r2SCAN+U predicts that monoclinic Ti16O31 (Cm, monoclinic) has a net moment of 0.0 μB per atom. DFT-PBEsol gives tetragonal PrCr2Si2C(103) (P4/mmm, tetragonal) a work function of 3.6 eV. DFT-r2SCAN predicts that rhombohedral AlRe3O12(01-12) (R3m, rhombohedral) (remark: may be polar) has a surface energy of 0.3 J/m². r2SCAN+rVV10 predicts that cubic MoSCl (F-43m, cubic) has an energy of formation of -1.1 eV per atom.